Calculated properties

| Crystal | Theory | Remark | Energy change of the surface reaction, each species adsorbed on its own [eV] |
|---|---|---|---|
| the reaction SiF3* → SiF2* + F* on Rh(211) | RPBE//rev-vdW-DF2 | not checked against measurements | 0.48 |